Simulation summary

Al2WO6 (space group P-31m), (11-20) slab, 7.2 Å thick film by HLE17 (remark: doubtful: the cell's symmetry or starting geometry may have kept it from a lower structure) -> electron affinity 6.87 eV
Cs2NaFeCl6 double perovskite (space group Fm-3m), (110) surface, 7.3 Å film by HSE06 -> electron affinity 4.25 eV
Na2PdH4 (space group I4/mmm), (100) slab, 13.1 Å thick film by HISS -> electron affinity 3.12 eV
BaSiF6 (space group R-3m), (11-20) slab, 7.2 Å thick film by HSE06 -> electron affinity 1.24 eV
Zr2SSe3 (space group Pmn21), two-dimensional (2D) nanosheet, N = 2 layers by HSEsol (remark: doubtful) -> electron affinity 5.12 eV
In4AlP5 (space group I-4m2), (100) surface, 6.1 Å film by LDA -> electron affinity 4.87 eV
Cs2Cd2SPo2 (space group C2/m), (010) surface, 11.8 Å film by HISS -> electron affinity 2.83 eV
Sr2YSbO6 (space group R-3), (11-20) slab, 5.9 Å thick film by PBEsol -> electron affinity 3.11 eV
W3Mo2S5Se5 (space group Cm), two-dimensional (2D) nanosheet, N = 2 layers by HSE06+D3(BJ) (remark: doubtful) -> electron affinity 3.72 eV
Hf4ZrS5Se5 (space group Cm), two-dimensional (2D) nanosheet, N = 2 layers by mBEEF (remark: doubtful) -> electron affinity 5.19 eV
Zr2N2Se (space group P63/mmc), (10-11) slab, 9.2 Å thick film by HSE06 -> electron affinity 4.31 eV
CsLi2Sb (space group Pmmn), (100) slab, 19.1 Å thick film by PBEsol -> electron affinity 2.46 eV